{"formula": "Sr2Ru2O7", "sg": "I41/amd", "case": "N substituting for O (next to 4 Sr), 1 in 28", "xc": "PBEsol", "remark": "doubtful", "net spin magnetisation per cell [μB]": 2.355}
{"formula": "orthorhombic NaLaTi2O6", "sg": "Pmn2_1, no. 31", "case": "neutral interstitial lithium atom (Li(i)), 40-atom supercell", "xc": "HSE06", "remark": "doubtful", "net spin magnetisation per cell [μB]": 0.250, "maximum site-projected spin moment [μB]": 0.034}
{"formula": "alpha-GeTe", "sg": "R3m", "case": "Cr substituting for Ge, 6.25% Cr", "xc": "AM05", "net spin magnetisation per cell [μB]": 4, "maximum site-projected spin moment [μB]": 3.821}
{"formula": "rhombohedral AcGaF6", "sg": "R-3m, no. 166", "case": "neutral missing fluorine atom (V(F)), 24-atom supercell", "xc": "LDA", "net spin magnetisation per cell [μB]": 1, "maximum site-projected spin moment [μB]": 0.327}